Simulation summary

WMoVCrC2 [P4mm] / MACE-MPA-0 (machine-learned potential) / incompressibility: 358 GPa
BaPbBO₃Br [P3], +1.2% biaxial strain in the (0001) plane / r2SCAN / εs: 8.8